First-principles data

compound; system; functional; shortest bond from adsorbate Mo to surface P [Å]; shortest bond from adsorbate O to surface Ga [Å]; largest change in Mo-Cl bond length on adsorption [Å]; largest change in Mo-O bond length on adsorption [Å]
adsorbed MoO₂Cl₂ on clean GaP(110); coverage 0.80 per nm², intact; r2SCAN+rVV10; 2.63; 2.13; 0.102; 0.055